GeSbP (space group Pm) by r²SCAN+rVV10 => √⟨u_a²⟩ of P at 298 K 0.089 Å, rms displacement u_rms of P along [010] at T = 298 K 0.093 Å, u_rms of P along c at 298 K 0.110 Å
monoclinic Cs3NpSe6Sr2 (space group C2/m) by HSE06 hybrid DFT => computed smallest valence-to-conduction band separation at the same k-point 1.49 eV
orthorhombic B2MgO7U (space group Pbcm), for T = 600 K by r2SCAN meta-GGA => lattice thermal conductivity (k_L) 2.0 W/m-K, isotope-pure lattice thermal conductivity (LTC) 2.0 W/m-K, phonon thermal conductivity κ_ph in grains of size 100 nm 1.7 W/m-K, thermal diffusivity of the lattice 0.72 mm²/s, heat-capacity-weighted anharmonic phonon linewidth as a percentage of frequency 4.0
NiIr (space group Pmma) by r2SCAN meta-GGA => Ni quadrupolar asymmetry parameter η_Q 0.09, electric field gradient V_zz at Ir -6.81 ×10²¹ V/m², Ir quadrupolar asymmetry parameter η_Q 0.12
tetragonal MnRuV4 (space group P4/mmm) by r²SCAN+SOC => magnetocrystalline anisotropy coefficient -0.089 MJ/m³, magnetic anisotropy ΔE -0.014 meV per magnetic atom
tetragonal Co2FePt (space group I-4m2) by r²SCAN+SOC => magnetocrystalline anisotropy coefficient 1.57 MJ/m³, magnetic anisotropy ΔE 0.16 meV per magnetic atom, magnetic anisotropy field H_K 2.4 T, hardness parameter κ 0.84, theoretical limit of the magnetic energy product (BH)_max 557 kJ/m³
monoclinic P2S6SbTl (space group P2_1) by r²SCAN+SOC => thermopower S (undoped, best-conducting direction, 900 K) -207 μV/K, S (undoped, second-best conducting axis, 900 K) 285 μV/K, undoped Seebeck coefficient along the third-best conducting direction at 900 K -51 μV/K
trigonal Bi4CaMg5 (space group P-3m1), p-type transport by r²SCAN+SOC (remark: The undoped crystal's own electrons and holes change the coefficient by 10 μV/K or more up to 10¹⁹ per cm³ at 300 K, up to 10²⁰ at 600 K and up to 10²⁰ at 900 K, and the second set's often at heavier doping and lower temperature too. Those values, of which some even have their sign reversed, hang on the gap, and on giving electrons and holes the same relaxation time. r2SCAN usually makes a gap too narrow. HSE06 gives these bands no gap) => peak relaxation-time-normalized power factor at 600 K 8.2 ×10¹⁰ W/(m K² s), peak relaxation-time-normalized power factor at 900 K 14 ×10¹⁰ W/(m K² s)